When the (101) surface of Ca2TiO4 (Pbam) is calculated with r²SCAN, the γ_surf is 0.9 J/m2.
We ran r²SCAN on a (301) slab of Tl₂SeBr₆ (No. 87) and found that its γ_surf is 0.1 J/m2.
When a (010) slab of Ca₃Cu₄Si₄ (No. 71) is calculated with r²SCAN, the γ_surf is 1.2 J/m2.
We ran r²SCAN on a (001) slab of GaNb₃O₉ (No. 26) (remark: may be polar) and found that its γ_surf is 0.7 J/m2.
When the (100) surface of SrPt2Cd4 (P42/mnm) is calculated with r²SCAN+rVV10, the γ_surf is 1.0 J/m2.
When a (114) slab of La₂MoO₆ (No. 142) is calculated with r²SCAN, the γ_surf is 0.7 J/m2.
We ran r²SCAN on a (310) slab of A15 Mo₃Ir and found that its γ_surf is 3.0 J/m2.
We ran r²SCAN+rVV10 on the (110) surface of Mg2PtO4 (P4322) (remark: may be polar) and found that its γ_surf is 2.1 J/m2.
When a (101̄0) slab of alpha-titanium aluminium carbide 312 is calculated with r²SCAN+rVV10, the γ_surf is 2.4 J/m2.
When a (201̄) slab of Sc₅TeSe₅ (No. 12) is calculated with r²SCAN, the γ_surf is 0.5 J/m2.
When the (100) surface of Fe13Ge2 (C2/m) is calculated with r²SCAN, the γ_surf is 2.1 J/m2.
When the (041) surface of MoBe (Cmcm) is calculated with r²SCAN, the γ_surf is 3.4 J/m2.
When a (010) slab of Ca₅In₂Sb₆ (No. 55) is calculated with r²SCAN+rVV10 (remark: may be polar), the γ_surf is 0.8 J/m2.
We ran r²SCAN on the (21-31) surface of CaCu5-type LaNi5 (P6/mmm) and found that its γ_surf is 1.9 J/m2.
When a (112) slab of Ca₅Sn₃O (No. 140) is calculated with r²SCAN, the γ_surf is 0.7 J/m2.
We ran r²SCAN on a (011̄2) slab of La₃BiTe₂ (No. 164) and found that its γ_surf is 0.5 J/m2.